With r2SCAN+U, we obtain for the copper ruthenium oxide Cu3Ru4O12 (Im-3) a calculated energy band gap of 0.00 eV. Calculations on the rubidium ruthenium oxide Rb2RuO4 (Pnma) with r2SCAN meta-GGA yield a D_calc of 4.01 g/cm³, a decomposition energy (negative if stable) of -60 meV per atom and a cohesive energy Ec of 4.21 eV per atom. Calculations on GeS2 (F222) with r2SCAN meta-GGA yield a D_calc of 1.49 g/cm³, a decomposition energy (negative if stable) of 49 meV per atom and a cohesive energy Ec of 3.62 eV per atom. Experimentally, GeS2 (phase not stated) has a density of 2.94 g/cm³ (287 K) and a cohesive energy of 3.63 eV per atom (heats of formation). With r2SCAN+U, we obtain for Fe2O(PO4) (I4_1md) a maximum altermagnetic spin splitting of 0.56 eV, a mean altermagnetic spin-splitting energy ⟨ΔE⟩ of 0.206 eV and an energy of the lowest non-altermagnetic order relative to the lowest altermagnetic order of 25.7 meV per magnetic atom. With r2SCAN+rVV10, we obtain for the zinc palladium iridium sulfide Zn2PdIrS5 (Pm) a formation energy from the elements of -0.64 eV per atom. With PET-MAD, harmonic, on a structure that the potential relaxed and DFT didn't, we obtain for Zn2Sb2S5 (Cmc2_1) a lowest Γ-point optical phonon frequency from a machine-learned potential (negative if imaginary) of 13 1/cm, a ML-potential frequency of the top Gamma-point phonon excluding the LO shift of 344 1/cm, a lowest phonon frequency at cell-doubling wavevectors from a machine-learning potential (negative if imaginary) of 6 1/cm, an imaginary soft-mode frequency from an ML potential (most negative value, 0 if none) of 0 1/cm, a maximum phonon frequency (machine-learning potential) of 355 1/cm and a mean phonon frequency ⟨ω⟩ (MLIP) of 182 1/cm. With r2SCAN meta-GGA, we obtain for V8BC13H13Se16 (P3) (remark: the magnetic order is undecided) a net magnetic moment μ of 0.17 Bohr magnetons per atom. With r2SCAN meta-GGA, we obtain for HfZr4C4 (P2/c) a D_calc of 7.55 g/cm³, a decomposition energy (negative if stable) of 1 meV per atom, a cohesive energy Ec of 7.59 eV per atom and a total DOS at the Fermi energy of 0.24 per eV per atom. With r2SCAN meta-GGA, we obtain for Hf6Nb2Mn11 (P-6m2) a V/N of 16.2 Å3/atom. Calculations on NaAgBiSnO6 (C2) with r2SCAN meta-GGA yield a D_calc of 6.29 g/cm³ and a cohesive energy Ec of 3.72 eV per atom. With r2SCAN meta-GGA, we obtain for the Sc-Co-Sn compound ScCo2Sn (I4/mmm) a shear modulus G of 84 GPa and a tensile modulus of 208 GPa. Calculations on CaCoCrVSe6 (P1) with r2SCAN meta-GGA yield a V/N of 20.9 Å3/atom. Calculations on the lanthanum copper silicide LaCu5Si (P3) (no spin) with r2SCAN meta-GGA yield a D_calc of 7.11 g/cm³, a cohesive energy Ec of 4.18 eV per atom and a total DOS at the Fermi energy of 0.393 per eV per atom. With r2SCAN+U, we obtain for FeTiSiO5 (Cc) a calculated energy band gap of 2.03 eV. With HSE06 hybrid DFT, we obtain for Rb2KZrSeClF4 (Imm2) a calculated energy band gap of 4.61 eV. With r2SCAN+rVV10, we obtain for HoCCl6 (P-31m) a formation energy from the elements of -1.47 eV per atom. With r2SCAN meta-GGA, we obtain for the strontium yttrium silicide Sr3Y2Si3 (P4/mbm) a V/N of 29.2 Å3/atom. Calculations on the La-Fe-Al compound LaFe4Al8 (P1) (element: Fe) with r2SCAN, calibrated yield a ⁵⁷Fe isomer shift of 0.19 mm/s. Calculations on the Fe-Co-Zn compound FeCo2Zn (Fm-3m) with DFT (PBEsol) yield a formation energy from the elements of -0.04 eV per atom. Calculations on BiGeS4 (P-1) with r2SCAN meta-GGA yield a D_calc of 3.80 g/cm³, a decomposition energy (negative if stable) of 55 meV per atom and a cohesive energy Ec of 3.32 eV per atom. Calculations on the zinc platinum sulfide ZnPtS2 (P-4m2) with r2SCAN+rVV10 yield a V/N of 18.9 Å3/atom. With r2SCAN meta-GGA, we obtain for the copper silicide Cu5Si3 (P-3) a D_calc of 6.17 g/cm³, a decomposition energy (negative if stable) of 38 meV per atom, a cohesive energy Ec of 4.21 eV per atom and a total DOS at the Fermi energy of 0.17 per eV per atom. With PBEsol+DMFT at 600 K with U = 5 eV and a fixed double counting, paramagnetic, we obtain for the Pt-Ni-In compound Pt2NiIn (P4/mmm) (u: 5.0, double counting: fixed, kelvin: 600) a DMFT gap in the paramagnetic phase of 0.0 eV, a DMFT mass enhancement of 1.40, a Sommerfeld constant per formula unit calculated within DMFT of 14.7 mJ/(mol K²), a largest dynamically screened local magnetic moment along a single axis in the paramagnetic phase (DMFT) of 0.30 Bohr magnetons and a largest single-axis instantaneous local moment from dynamical mean-field theory of 1.04 Bohr magnetons. Calculations on the zirconium titanium oxide ZrTiO4 (C2/m) with r2SCAN meta-GGA yield a D_calc of 4.22 g/cm³, a decomposition energy (negative if stable) of 72 meV per atom and a cohesive energy Ec of 7.09 eV per atom. When ZrTiO4 (orthorhombic, Pbcn) is measured, the density is 5.06 g/cm³. Calculations on the zinc rhenium chloride ZnReCl6 (P-31c) with r2SCAN+rVV10 yield a D_calc of 4.15 g/cm³, a decomposition energy (negative if stable) of -27 meV per atom and a cohesive energy Ec of 3.32 eV per atom. Calculations on Sr4CoN3 (I4/mmm) with r2SCAN meta-GGA yield a maximum atomic magnetic moment μ_max of 1.83 Bohr magnetons, a μ_0M_s of 0.13 T, a modulus of the electron spin polarization P(EF) of 1 % and a min(E_non-FM) − EFM of 21.1 meV per magnetic atom. With r2SCAN+U, we obtain for the cesium titanium oxide Cs23Ti12O35 (P1) a V/N of 23.4 Å3/atom. Calculations on the lithium gallium aluminum germanide Li4Ga3AlGe4 (I-42m) with r2SCAN meta-GGA yield a bulk modulus K of 59 GPa. With HSE06 hybrid DFT, we obtain for V2HF3 (Amm2) a calculated smallest direct gap of 3.87 eV. Calculations on MgNi4Al6SiO16 (I-42d) (plane: (0 0 1), along: 1 0 0) with r2SCAN meta-GGA yield an ideal shear strength on the (001) plane along the a axis of 28.9 GPa and a critical shear strain γc at peak stress of 25 %. Calculations on AlB (P-6m2) with r2SCAN meta-GGA yield a formation energy from the elements of -0.02 eV per atom. Calculations on Re4Sb2Se11 (P1) with HSE06 hybrid DFT yield a calculated smallest direct gap of 1.27 eV and a calculated SOC-corrected band gap of 1.12 eV.